Simulation summary

[r2SCAN+rVV10] a rearranged form of bare monoclinic ZrO2(001), after adsorbing 5.6 HCl per nm², 1.07 nm² cell (remark: a rebuilt layer, which a real surface needn't reach; from a provisional projection): initial-state average ICOHP of the back bonds to Zr left unbroken, for surface O that gains 1 added H neighbours = -6.64 eV, mean ICOHP of the intact O–Zr back bonds after modification, for surface O bonded to 1 added H = -4.56 eV
[optB88-vdW on rev-vdW-DF2 geometries] clean Cu(110), ordered monolayer of the amine C10H6F17N (R-NH2 → RNH2*, R = 1H,1H,2H,2H-perfluorodecyl), molecules packed at 3.72 per nm², 2 to a cell (remark: not checked against measurements; noisy by about 0.05 eV): work function of the surface without the monolayer = 4.76 eV
[HSE06 on r2SCAN geometries] InP (space group F-43m), Sb on P's site at the In core of the 90° Shockley partial, Burgers vector 1/6⟨112⟩, line along ⟨110⟩, glide plane (111), core structure: glide set, with the double-period reconstruction, one defect per 16.7 Å of line (remark: not checked against measurements): most stable charge state at the dislocation core with the Fermi level 64% of the way up the gap = 2 e, most stable charge state in the bulk with the Fermi level 64% of the way up the gap = 0.00 e
[HSE06 on r2SCAN geometries] amorphous In-Ga-Zn oxide (In:Ga:Zn = 2:3:1), O atom (of those within 4 Å) whose 1s level changes most at an O vacancy holding one H (charge +1) (remark: such values missed their lab check; a learned potential made the glass; some sites include a lasting rearrangement of the glass): mean magnitude of the ¹⁷O quadrupolar coupling constant C_Q over 24 sites = 4.51 MHz, minimum magnitude of the ¹⁷O quadrupolar coupling constant C_Q over 24 sites = 1.73 MHz, maximum absolute nuclear quadrupole coupling constant C_Q of oxygen-17 among 24 sites = 6.86 MHz, ¹⁷O C_Q magnitude std. dev. (1σ, 24 sites) = 1.53 MHz, mean absolute nuclear quadrupole coupling constant C_Q of oxygen-17 across the 3 sites bonded to 2 gallium and 1 zinc neighbours = 5.27 MHz, mean absolute nuclear quadrupole coupling constant C_Q of oxygen-17 across the 3 sites bonded to 2 indium and 1 gallium neighbours = 5.50 MHz